Compound  Space group  Theory  Permittivity at 633 nm (ε1)  Permittivity at 633 nm (ε2)
Hf4NiPd  P4/mcc, #124  r²SCAN  -7.3  19
Ca3Ir  Cmcm, #63  r²SCAN+rVV10  -1.2  14
CaPtGe2  Immm, #71  r²SCAN  0.01  16
HfWMn2  Fm-3m, #225  r²SCAN  18  41
MgNi2IrC  P4/mmm, #123  r²SCAN  1.3  18
Y6P5Se  C2/m, #12  r²SCAN  10  7.0
WFe5  F-43m, #216  r²SCAN  -1.2  32
Ba2PtGe  Amm2, #38  r²SCAN  5.0  8.2
Pd6In2Sb  P-62m, #189  r²SCAN  -3.4  19
BaRhAs2  Fmm2, #42  r²SCAN  6.3  10
Ti2AuSi2  P4/mbm, #127  r²SCAN  5.1  22
Y6As2Te3S  C2/m  r²SCAN+rVV10  2.1  6.4
monoclinic CoSb2  P21/c  r²SCAN  24  26
Nb3NiAl2N  Fd-3m  r²SCAN  0.34  21
Zr2VAgN  P4/mmm, #123  r²SCAN  6.7  21
Y2PdAu3  Pmm2  r²SCAN  -3.4  12